formula	symmetry	case	functional	result
orthorhombic PtSi	Pnma	+3% shear strain between [001] and [100]	GGA-PBE	density of states within about 0.2 eV of the Fermi level 0.236 states/eV per atom; energy relative to the unstrained cell 3.862 meV/atom; shear stress 2.695 GPa
Co₂Cu intermetallic	I4/mcm	-	PET-OMat-S (machine-learned potential)	lowest optical phonon at the zone centre (negative if imaginary) -43.35 cm⁻¹